Calculated properties

Formula & Space group & Case & Theory & Electron work function [eV] \\
\hline
Ti3TaGa2C2 & P3m1 & (11-20) surface, 7.6 Å film & DFT (PBEsol) & 3.38 \\
ScMnGe (scandium manganese germanide) & P4/nmm & (001) face, 20.2 Å slab & DFT (PBEsol) & 3.24 \\